r2SCAN, from the optical spectrum predicts that Ir3Se8 [R-3] has a Drude plasma energy ħω_p of 2.18 eV.
r2SCAN predicts that MgBeSi2Sb4 [I-4] has a lattice thermal conductivity along the a axis at 300 K from the Boltzmann transport equation with r2SCAN of 23.07 W/mK, a lattice thermal conductivity along the b axis at 300 K (BTE, r2SCAN) of 23.07 W/mK, a κ_L along c at 300 K (r2SCAN-BTE) of 21.07 W/mK, a phonon MFP at 50% of cumulative κ_L at 300 K from the Boltzmann transport equation with r2SCAN of 238.8 nm, an isotopically pure average lattice thermal conductivity at 300 K (r2SCAN, BTE) of 23.03 W/mK and a τ_4ph⁻¹/τ_tot⁻¹ for heat-carrying modes (r2SCAN-BTE, T = 300 K) of 14.0 %.